First-principles data

4H-silicon carbide (P6₃mc), N_C–Ti_Si complex, 4H polytype, charge 0, spin 1/2, on the hexagonal site of C and the quasi-cubic site of Si, about Cs symmetry, nucleus: Si with 4 C at 1.85 to 1.91 Å, 3.22 Å from the atom with the most spin, mean of 2 alike; HSE06 (remark: the isotropic part lacks core polarization); smallest-magnitude principal value of the ²⁹Si hyperfine tensor -10.4 MHz; intermediate-magnitude principal value of the ²⁹Si hyperfine tensor -11.1 MHz; largest-magnitude principal value of the ²⁹Si hyperfine tensor -12.7 MHz